DFT results

Formula	Symmetry	Case	Method	Remark	Specific surface energy [J/m²]	observed
theta-alumina (0 0 1) surface	-	11.0 Å thin film	MACE-MPA-0 (machine-learned potential)	-	1.3	Al2O3 (phase not stated): mean surface energy 0.905 J/m² (polycrystal)
MgZn5O6 (10-10) surface	P31m	14.8 Å thin film	rigid-ion Morse (force field)	-	1.3	-
silicon carbide (SiC)	Ama2	(1 0 0)-oriented surface, 4.3 Å thin film	DFT (r2SCAN)	doubtful: it includes the strain energy of another functional's geometry	0.6	SiC (hexagonal, P63mc): mean surface energy 3 J/m²
zinc-blende ZnSe	F-43m	(110) surface, 4.0 Å film	MACE-MPA-0+D3(BJ) (machine-learned potential)	-	0.5	surface energy 0.6 J/m² ((110) face, fracture energy, fracture experiments)
ThCr2Si2-type BaNi2As2 (1 0 0) surface	-	4.1 Å thin film	DFT-PBEsol	-	0.8	-
In4AlP4Sb (0 1 0) surface	Cm	4.2 Å thin film	DFT-PBEsol	doubtful: it includes the strain energy of another functional's geometry	0.6	-
tetragonal molybdenum disilicide (0 0 1) surface	-	7.8 Å thin film	vdW-DF-cx	doubtful: it includes the strain energy of another functional's geometry	2.7	-
ZrMoP (10-10) surface	P-62m	6.0 Å thin film	DFT-PBEsol	-	2.5	-
W2Ni3Si (10-10) surface	P63/mmc	8.2 Å thin film	SevenNet-l3i5 (machine-learned potential)	-	3.2	-
NbNiSi	F-43m	(110) surface, 7.9 Å film	DFT-PBE	doubtful: it includes the strain energy of another functional's geometry	1.7	-
AuAg (11-20) surface	R-3m	5.9 Å thin film	PET-OMat-S (machine-learned potential)	-	0.8	-
rhombohedral germanium telluride (11-20) surface	-	4.2 Å thin film	DFT-PBE	-	0.2	-
PdNiGe2 (1 0 0) surface	Pmn21	3.5 Å thin film	PET-OMat-S (machine-learned potential)	-	0.9	-
Hf2Zr3N5 (1 0 0) surface	C2/m	9.3 Å thin film	DFT-PBEsol	-	2.9	-
Sn4As3 (10-11) surface	R-3m	3.5 Å thin film	DFT (r2SCAN)	doubtful: it includes the strain energy of another functional's geometry	0.6	-
NiAs-type titanium monosulfide (10-10) surface	-	5.6 Å thin film	DFT-PBE	doubtful: it includes the strain energy of another functional's geometry	1.0	-
WMoSi4 (0 1 0) surface	P21/m	6.8 Å thin film	DFT-PBEsol	-	2.5	-
Pb5S4Te (1 1 0) surface	I4/m	20.1 Å thin film	DFT-PBE	doubtful: it includes the strain energy of another functional's geometry	0.3	-
Li2CuGe (1 1 0) surface	F-43m	4.2 Å thin film	DFT-PBE	-	0.7	-
NiAs-type chromium monotelluride (10-10) surface	-	7.0 Å thin film	CHGNet 0.3.0 (machine-learned potential)	-	0.2	-
Cu2InAlSe4	P-3m1	(11-20) surface, 9.9 Å film	MACE-MPA-0 (machine-learned potential)	-	0.1	-
vacancy-ordered double perovskite rubidium hexabromostannate (1 1 1) surface	-	6.1 Å thin film	PET-OMat-S (machine-learned potential)	-	0.0	-
PbSi5C6 (10-10) surface	P31m	9.6 Å thin film	DFT-PBE	-	2.3	-
hcp lanthanum (0001) surface	-	12.1 Å thin film	r2SCAN+D3(BJ)	doubtful: it includes the strain energy of another functional's geometry	0.9	-
AlInO3	P63/mmc	(10-10) surface, 11.3 Å film	MACE-MPA-0 (machine-learned potential)	-	0.9	-
BaGe5 (1 1 0) surface	Imma	6.3 Å thin film	DFT-PBEsol	-	0.7	-
LiSc	P4/mmm	(110) surface, 12.5 Å film	AM05	-	1.0	-
magnesium oxide (MgO)	-	(0 0 1)-oriented surface, 17.0 Å thin film	DFT-PBE	-	0.9	surface energy 1.15 J/m² ((001) face, extrapolated to 0 K)
δ′-niobium nitride (10-10) surface	-	12.8 Å thin film	DFT (r2SCAN)	-	2.5	-
NiFe (1 0 0) surface	C2/m	16.4 Å thin film	CHGNet 0.3.0 (machine-learned potential)	-	1.1	-
silver (Ag)	R-3m	(0001)-oriented surface, 14.0 Å thin film	revPBE	doubtful: it includes the strain energy of another functional's geometry	0.6	Ag (Fm-3m): mean surface energy 1.14 J/m² (crystal-vapour)
HfZrTi4N6	C2/m	(100) surface, 13.8 Å film	MACE-MPA-0 (machine-learned potential)	-	2.6	-